crystal  theory  remark  complex binding energy (neutral pair from neutral constituents, > 0 is attractive) [eV]
Nb on W's site beside N on Se's site in free-standing monolayer 2H-WSe2  rev-vdW-DF2  not checked against measurements  0.25
(Cl_S–V_S) pair, both in one S plane, in free-standing trigonal-prismatic (2H) monolayer MoS2  HSE06  not checked against measurements  0.60